First-principles data

rhombohedral CaMgGe2O6 (R-3) was studied in GGA-PBEsol, where its K_0 equals 113 GPa. trigonal Ba3Zn2Cd (P-3m1) was studied in DFT-LDA, where its K_0 equals 29 GPa.